Calculated properties

[HSE06] HfO2 (space group Pca21), Si on Hf's site next to Y on Hf's site, charge 0, spin 1/2, about C1 symmetry, nucleus: Y with 8 O at 2.21 to 2.81 Å, part of the defect, 4.44 Å from the atom with the most spin (remark: a lower, rearranged state exists; the electron may be partly the host's own): N↑ − N↓ in the atom's Voronoi cell = 0.000 electrons
[r²SCAN on HSE06 geometries] 4H-SiC (space group P63mc), vanadium substituting for silicon adjacent to a vacant carbon site, 4H polytype, charge -2, spin 1/2, on the hexagonal site of C and the quasi-cubic site of Si, about Cs symmetry, nucleus: Si with 3 C at 1.91 to 1.92 Å and 1 V at 2.49 Å, 2.49 Å from the atom with the most spin: N↑ − N↓ in the atom's Voronoi cell = -0.051 electrons